Calculated properties

Task: estimate the MACE-MPA-0 (machine-learned potential) result for LiCd₂GaSe₂S₂ in #42.
Answer: energy of formation -0.8 eV/atom

Task: estimate the r²SCAN result for Li₂AlGaTeSe₃ in #1.
Answer: energy of formation -1.1 eV/atom

Q: What does r²SCAN give for BeZnHg₃Te₅ in #1?
A: The energy of formation is -0.3 eV/atom.

Task: estimate the GGA-PBEsol result for Cd₂Cu₃Si in #194.
Answer: energy of formation 0.0 eV/atom